Simulation summary

Formula & Symmetry & Case & Method & Smallest nearest-neighbour separation between rhenium atoms [Å] & Minimum interatomic distance r$_{min}$ for Re-Ni pairs [Å] & Minimum interatomic distance r$_{min}$ for Re-Al pairs [Å] & Smallest nearest-neighbour separation between nickel atoms [Å] & Minimum interatomic distance r$_{min}$ for Ni-Al pairs [Å] & Smallest nearest-neighbour separation between aluminum atoms [Å] \\
\hline
Ni-Al compound NiAl & #221 & randomly distributed Re_Ni substitutional defects, c = 2.8/100 per lattice site, or 6% relative to Ni sites only & PBEsol & 2.98 & 2.83 & 2.49 & 2.77 & 2.42 & 2.77 \\